{"compound": "rhombohedral CsGeBr3", "method": "vdW-DF-cx", "net moment [μB/atom]": 0.0}
{"compound": "SrCsCl3", "space_group": "Pnma, no. 62", "method": "GGA-PBE", "net moment [μB/atom]": 0.0}
{"compound": "Mn2BiLaO6", "space_group": "Cc, no. 9", "method": "r2SCAN+U", "net moment [μB/atom]": 0.8}
{"compound": "NbOCl2", "space_group": "C2, no. 5", "method": "GGA-PBE", "net moment [μB/atom]": 0.0}
{"compound": "K3As7", "space_group": "P-3, no. 147", "method": "GGA-PBE", "net moment [μB/atom]": 0.0}
{"compound": "Si2O3ClF", "space_group": "P3, no. 143", "method": "optB86b-vdW", "net moment [μB/atom]": 0.0}
{"compound": "monoclinic NbAlO4", "method": "HSE06 hybrid DFT", "net moment [μB/atom]": 0.0}
{"compound": "Fe2F5", "space_group": "C2/c, no. 15", "method": "r2SCAN+U+rVV10", "net moment [μB/atom]": 0.0}
{"compound": "BiIn2Au3", "space_group": "P63mc, no. 186", "method": "r2SCAN meta-GGA", "net moment [μB/atom]": 0.0}
{"compound": "Li3CaMnN3", "space_group": "R-3", "method": "r2SCAN+rVV10", "net moment [μB/atom]": 0.0}
{"compound": "RbIF8", "space_group": "I4mm", "method": "r2SCAN meta-GGA", "net moment [μB/atom]": 0.0}
{"compound": "ScFe2B2", "space_group": "I4/mmm", "method": "GGA-PBE", "net moment [μB/atom]": 0.6}
{"compound": "VFeCs2O5", "space_group": "P21, no. 4", "method": "r2SCAN meta-GGA", "net moment [μB/atom]": 0.0}
{"compound": "NaLi3S2O8", "space_group": "P-3, no. 147", "method": "r2SCAN meta-GGA", "net moment [μB/atom]": 0.0}
{"compound": "CoCs2P2", "space_group": "Cmcm, no. 63", "method": "r2SCAN meta-GGA", "remark": "the magnetic order is undecided", "net moment [μB/atom]": 0.0}
{"compound": "WBaON2", "space_group": "Cmc21, no. 36", "method": "r2SCAN meta-GGA", "net moment [μB/atom]": 0.0}
{"compound": "NiLi2N", "space_group": "P4/mmm, no. 123", "method": "r2SCAN meta-GGA", "net moment [μB/atom]": 0.0}
{"compound": "Cr2SrO4", "space_group": "Fd-3m, no. 227", "method": "r2SCAN+U", "net moment [μB/atom]": 0.9}
{"compound": "PbCa2F6", "space_group": "P-6, no. 174", "method": "HSE06 hybrid DFT", "net moment [μB/atom]": 0.0}
{"compound": "BeLiN", "space_group": "P21/c, no. 14", "method": "r2SCAN+rVV10", "net moment [μB/atom]": 0.0}
{"compound": "iodargyrite (AgI)", "method": "r2SCAN+rVV10", "net moment [μB/atom]": 0.0}
{"compound": "LuMnO3", "space_group": "Pnma", "method": "r2SCAN+U", "net moment [μB/atom]": 0.8}
{"compound": "SnCaBa", "space_group": "Pnma, no. 62", "method": "GGA-PBE", "net moment [μB/atom]": 0.0}
{"compound": "Gd3Si5", "space_group": "P-62m, no. 189", "method": "GGA-PBE", "net moment [μB/atom]": 0.0}